Calculated properties

We ran ωB97M-V//ωB97X-D3(BJ) on the unimolecular decomposition AlH(NCO)⁻ → NCO + AlH⁻ in vacuum (remark: not checked against measurements) and found that its reaction energy for dissociation at 0 K is 5.28 eV.
We ran DFT-r2SCAN on a freestanding 3.07 nm (111) film of CoSi2 (Fm-3m, No. 225) (30 atomic layers, Si termination top and bottom, bulk-truncated d_12(Si–Co) = 0.77 Å, ordered H adatoms (8.2 nm⁻²) on the top face only, 300 K, I ∥ [10-1], site-projected within atomic spheres) and found that its proportion of the total ballistic conductance G_bal in atomic plane 24 from the top (a plane of silicon) is 1.2 %, its proportion of the total ballistic conductance G_bal in atomic plane 25 from the top (a plane of silicon) is 1.3 %, its proportion of the total ballistic conductance G_bal in atomic plane 26 from the top (a plane of cobalt) is 8.7 %, its proportion of the total ballistic conductance G_bal in atomic plane 27 from the top (a plane of silicon) is 1.2 %, its proportion of the total ballistic conductance G_bal in atomic plane 28 from the top (a plane of silicon) is 1.5 % and its proportion of the total ballistic conductance G_bal in atomic plane 29 from the top (a plane of cobalt) is 10.9 %.
We ran PBEsol + non-self-consistent spin-orbit coupling on rescaled r2SCAN geometries on a freestanding 0.8 nm (0001) film of MoP (P-6m2, No. 187) (5 atomic layers thick, P-terminated top and bottom, current in the [11-20] direction at 300 K) (remark: not checked against measurements) and found that its G_ball/W is 8.10 G₀/nm, its Sharvin conductance per unit cross section G_Sh/A is 0.795 ×10¹⁵ S/m², its Sharvin conductance per unit area relative to the bulk value is 1.27 and its conductivity ratio σ/σ_bulk assuming equal, constant relaxation times is 0.520.
We ran r2SCAN with a full core hole on an O atom (of a hydroxyl; neighbours Ga at 1.88 Å (which has 4 O), Ga at 2.08 Å (5 O); H at 0.977 Å; 0.98 Å from the defect) at interstitial H (charge +1; as a hydroxyl; nearest metals Ga at 2.4 Å, Ga at 2.5 Å, Ga at 2.5 Å, Ga at 2.7 Å and Ga at 2.8 Å) in Ga2O3 with an amorphous structure (spectrum broadened by 1 eV, photon energies calibrated using the experimental ZnO peak) (remark: such values missed their lab check; a learned potential made the glass) and found that its O K-edge onset energy (σ = 0.25 Mb) is 533.70 eV, its absorption-weighted mean photon energy ⟨E⟩ at the O K edge from 528 to 548 eV is 539.59 eV and its E_peak of the O K-edge absorption (single peak) is 538.4 eV.
When gaseous Al(CH3)2Cl is calculated with ωB97X-D3(BJ), the dipole moment is 2.18 D.
We ran r2SCAN-D4/SMD//B3LYP-D4 on the attack of aqueous HF2⁻ on the SiGe cluster model Ge(SiH3)2(OH)-GeH3 with cleavage of the Ge–Ge bond (3 additional explicit water molecules, 1 M etchant, direct pathway without an adduct, not the lowest path found) (remark: this method missed its lab check; ωB97M-V's barriers for Ge and SiGe are far above those from measured etch rates) and found that its maximum Gibbs energy rise from the reactants or any minimum to a later transition state at 25 °C is 136.1 kJ mol⁻¹.
We ran DFT (LDA) on rutile-type TiO2 with 1 substitutional Mg on the Ti sublattice and 1 vacancy on the O sublattice per 8-formula-unit cell (lowest-energy configuration found, (110) film under 0% biaxial strain, space group Cm, ideal rutile axes with a ≤ b, single domain at 0 K and constant strain) (remark: the same calculation in r2SCAN+rVV10 missed its lab check; for one orientation of the dopants; the cell is polar, so this may be a frozen ferroelectric's response; r2SCAN+rVV10 missed a lab check of how strain shifts anatase's soft mode; undoped rutile TiO2 comes out much too soft) and found that its induced polarization along the film normal at E = 1 MV/cm (softer bias polarity) is 6.19 μC/cm2 and its stored energy density U (E = 1 MV/cm, out of plane, softer polarity) is 3.16 J/cm³.
When an O atom (bonded to 1 In and 2 Ga at 1.83 to 2.14 Å) in a-InGaZnO (In:Ga:Zn = 2:1:2) (quenched structure 3, no defects) is calculated with r2SCAN with semicore states (remark: such values missed their lab check; a learned potential made the glass; the sign means little, as η is near 1), the nuclear quadrupole coupling constant C_Q of ¹⁷O is 4.83 MHz.
We ran harmonic transition-state theory on r2SCAN+rVV10//rev-vdW-DF2 on the bond scission of adsorbed MoHF4 that gives MoF4* and H* on molybdenum (110) (remark: the same calculation in rev-vdW-DF2 missed its lab check on barriers) and found that its log10 k_fwd (s⁻¹) at 200 °C is 12.2, its log10 k_fwd (s⁻¹) at 300 °C is 12.2, its log10 k_fwd (s⁻¹) at 400 °C is 12.2 and its log10 of the reverse reaction rate per site in s⁻¹ at unit coverages and 300 °C is 6.7.
We ran ωB97X-D3(BJ) on gaseous MoH6⁺ (doublet, rearranged, cation of: molybdenum hexahydride) and found that its E_ZPE is 1.254 eV, its ω_min (harmonic) is 321 cm-1 and its highest harmonic vibrational frequency is 2667 cm-1.
We ran DFT-HSE06 on O_i in a-In-Ga-Zn-O (In:Ga:Zn = 2:1:1) (at a site where it rests at charge 0 as a peroxide ion, with O bonded to In at 2.25 Å, In at 2.38 Å, In at 2.43 Å, and O bonded to In at 2.27 Å, Ga at 2.34 Å, In at 2.47 Å) (remark: a learned potential made the glass; not checked against measurements, and a related check on crystals missed; a single hole may be bound too weakly; one site in one model; includes a lasting rearrangement of the glass) and found that its correlation energy U including structural relaxation is -0.48 eV.
We ran r2SCAN-D4/SMD//B3LYP-D4 on the aqueous cleavage of the Si-O bond of Si(CH3)(OH)2-OSiH3 (a cluster model of a low-k organosilicate) by water (helped by H2PO4⁻) (associative pathway, 3 additional explicit waters, etchant concentration 1 mol/L) (remark: this method missed its lab check; in ωB97M-V/SMD it lies below a neighboring minimum, so is no barrier from that side) and found that its G(TS1) − G(separated reactants) for Si–O bond formation with H transfer at 25 °C is 61.7 kJ mol⁻¹ and its G_rel of transition state 2 (H transfer and Si–O bond rupture, 25 °C, zero at the isolated reactants) is 72.6 kJ mol⁻¹.